- monoclinic hafnium oxide (space group P2₁/c), Hᵢ-Ca_Hf complex, N↑ − N↓ equivalent to 1 μB at q = 0 and 0 μB at q = -1: HISS (remark: one charge is never the lowest (negative U); from an extrapolated curve; such values missed their lab check) relaxation energy (charge 0, from the geometry of charge -1) 1.43 eV, Huang Rhys factor (charge 0, from the geometry of charge -1) 46